crystal	symmetry	case	functional	remark	result
clean Mo(110) surface	-	N atom (in C2H6N; bonded to 2 C, and to 2 Mo of the surface) of reacted Ta(NMe2)5 (split into C8H24N4Ta (on Mo) and C2H6N (on Mo)), 0.89 nm⁻² coverage	RPBE ΔSCF on r2SCAN+rVV10 geometries	not checked against measurements; other products may be lower	core-level N 1s binding-energy shift (relative to N bonded to 2 C and Ta in gaseous Ta(NMe2)5, a mean over 5 such atoms, after adding the adsorbate-free surface's work function) 0.14 eV
GaN	-	complex of a lithium interstitial and a zinc atom occupying a gallium lattice site, charge 0, atom: N with 1 Li at 1.93 Å, 3 Ga at 1.93 to 1.95 Å and 1 Zn at 2.11 Å, 1.9 Å from the defect	HSE06 ΔSCF on r2SCAN geometries	such values missed their lab check	ΔBE(N 1s) vs. defect-free bulk -0.27 eV
GaN/SiO2 heterostructure formed on the polar surfaces of GaN	-	N atom (bonded to 1 Ge at 1.87 Å and 3 Ga at 1.97 to 2.02 Å; bonded to the added Ge; 1.4 Å into the GaN from the interface at the Ga face (0001) of GaN) at a Ga dangling bond (backed by three N) with Ge in place of the Ga (charge +1; spin moment 1 μB; 0.7 Å into the GaN from the interface at the Ga face (0001) of GaN) in a stack	HSE06 ΔSCF	atoms' shifts narrowly missed their lab check; one small model of the interface; the mean of any spin-split line	EB(N 1s) − ⟨EB⟩(N 1s inside defect-free GaN) 0.64 eV
clean Ir(111) surface	-	N atom (bonded to 2 C and Al, and to Ir of the surface; one of 2 alike) of intact adsorbed Al(NMe2)3, 0.98 nm⁻² coverage	RPBE ΔSCF on r2SCAN+rVV10 geometries	not checked against measurements	core-level N 1s binding-energy shift (relative to N bonded to 2 C and Al in gaseous Al(NMe2)3, after adding the adsorbate-free surface's work function) 0.32 eV
bare TiN(100)	-	N atom (in C6H18N3Zr; bonded to 2 C and Zr) of the adsorbed product of the step Zr(NMe2)4 → Zr(NMe2)3* + NMe2*, coverage 0.86 per nm²	PBEsol ΔSCF on r2SCAN+rVV10 geometries	not checked against measurements; the program warned about the relaxation's electronic state; the product may have lower forms; the hole is probably overscreened in this small cell	N 1s BE shift (adsorbate-free surface WF added, ref. N bonded to 2 C and Zr in TDMAZ gas) -1.10 eV
clean Ti(0001) surface	-	N atom (in NH2; bonded to 2 H, and to 3 Ti of the surface) of the adsorbed product of the step NH3 → NH2* + H* (NH3 dissociates at a bond to H), 0.84 nm⁻² coverage	r2SCAN ΔSCF on r2SCAN+rVV10 geometries	not checked against measurements; the product may have lower forms	XPS chemical shift of N 1s vs. N bonded to 3 H in NH3(g) (adsorbate-free surface work function added) -2.47 eV; nitrogen 1s chemical shift (initial-state part, relative to nitrogen bonded to 3 H in NH3 vapour, after adding the work function of the surface without adsorbates) 1.97 eV; final-state (FS) term of the N 1s CLS (ref. N bound to 3 H in NH3 gas, adsorbate-free surface WF added) -4.44 eV
sinoite (Si2N2O)	-	germanium atom occupying a silicon lattice site, charge -2, atom: N with 2 Si at 1.68 Å and 1 Ge at 2.04 Å, 1.8 Å from the defect	r2SCAN ΔSCF	such values missed their lab check; metastable, as the same atoms form a lower defect	ΔBE(N 1s) vs. defect-free bulk -2.56 eV; initial-state term of ΔEB(N 1s) (defective minus perfect crystal) -2.12 eV; core-hole screening component of the nitrogen 1s XPS chemical shift vs. the defect-free crystal -0.44 eV
wurtzite AlN	P63mc	Hf on Al's site next to Sc on Al's site, charge +1, atom: N with 2 Al at 1.88 to 1.89 Å, 1 Hf at 2.01 Å and 1 Sc at 2.10 Å, 2.0 Å from the defect	PBEsol ΔSCF on r2SCAN geometries	such values missed their lab check	ΔBE(N 1s) vs. defect-free bulk 0.46 eV
Al0.25Ga0.75N/Si3N4 heterostructure formed on the polar surfaces of Al0.25Ga0.75N	-	N atom (bonded to 2 Si at 1.68 to 1.71 Å and 1 Ga at 1.91 Å; 2.7 Å from the defect's centre; 1.1 Å into the amorphous Si3N4 from the interface at the metal face (0001) of Al0.25Ga0.75N) at an N dangling bond (backed by two Si and one Al) (charge -1; 1.1 Å into the amorphous Si3N4 from the interface at the metal face (0001) of Al0.25Ga0.75N) in a stack	HSE06 ΔSCF	atoms' shifts narrowly missed their lab check; one small model of the interface	N 1s CLS vs. the same atom with the defect absent -0.78 eV
bare amorphous Al2O3	-	N atom (bonded to 2 H and C, and to Al of the surface) of intact adsorbed aniline, coverage 0.90 per nm²	PBEsol ΔSCF on r2SCAN+rVV10 geometries	not checked against measurements; one small patch, and a learned potential made the glass	N 1s core-electron binding energy shift ΔCEBE relative to N with 2 H and C as bonded neighbours in aniline vapour 1.87 eV
clean monoclinic ZrO2(-111) surface	-	N atom (bonded to 2 H and N, and to Zr of the surface) of intact adsorbed N2H4, 0.75 nm⁻² coverage	r2SCAN ΔSCF on r2SCAN+rVV10 geometries	not checked against measurements	N 1s core-electron binding energy shift (ΔCEBE) relative to N bound to 2 H and N in an isolated N2H4 molecule 0.88 eV; N 1s chemical shift in the initial-state approximation, referenced to nitrogen bonded to 2 H and one N in the free N2H4 molecule 2.80 eV; N 1s BE shift due to final-state effects (ref. N bound to 2 H and N in N2H4 vapour) -1.92 eV
hydroxylated wurtzite ZnO(0001) surface with 5.6 OH per nm² in bridge sites	-	N atom (in NH2; bonded to 2 H, and to 2 Zn of the surface) of the adsorbed product of the step OH* + NH3 → NH2* + H2O, 0.92 nm⁻² coverage	PBEsol ΔSCF on r2SCAN+rVV10 geometries	not checked against measurements; the slab has an unscreened polarization field; the product may have lower forms	N 1s chemical shift referenced to the nitrogen atom bonded to 3 H in the free NH3 molecule -4.17 eV
Si3N4 on Si(001)	-	N atom (bonded to 2 Si at 1.63 to 1.65 Å with an angle of 133°; 2.9 Å from the defect's centre; 0.3 Å into the amorphous Si3N4 from the interface) at interstitial H (charge +1; 2.2 Å into the Si from the interface) in a stack	HSE06 ΔSCF	atoms' shifts narrowly missed their lab check; one small model of the interface	nitrogen 1s binding energy minus its average over the interior of the amorphous Si3N4 lacking the defect -1.47 eV
clean Cu(111) surface	-	N atom (bonded to C and W) of intact adsorbed W(NtBu)2(NMe2)2, 0.67 nm⁻² coverage	RPBE ΔSCF on r2SCAN+rVV10 geometries	not checked against measurements; a charge-transfer final state, so the main line may lie higher	core-level N 1s binding-energy shift (relative to N bonded to C and W in gaseous W(NtBu)2(NMe2)2, after adding the adsorbate-free surface's work function) -0.05 eV
coherent epitaxial film of Al0.25Ga0.75N on the (0001) surface of GaN	-	N atom (bonded to 4 Ga at 1.88 to 1.98 Å; 3.2 Å from the defect's centre; 1.6 Å into the GaN from the interface at the Ga face (0001) of GaN) at an N vacancy with added F (charge +2; 1.6 Å into the GaN from the interface at the Ga face (0001) of GaN) in a stack	HSE06 ΔSCF	atoms' shifts narrowly missed their lab check; one small model of the interface; the alloy is an ordered stand-in	N 1s CLS vs. the same atom with the defect absent 0.92 eV
4H-SiC	P63mc	Mg on Si's site next to N on C's site, 4H polytype, charge -1, on the Si site with 4 C at 1.88 to 1.89 Å and the C site with 4 Si at 1.88 to 1.90 Å, atom: N with 3 Si at 1.82 Å and 1 Mg at 2.09 Å, part of the defect	PBEsol ΔSCF on r2SCAN geometries	such values missed their lab check	N 1s core-level binding energy shift relative to substitutional N on the C site in charge state +1 -1.60 eV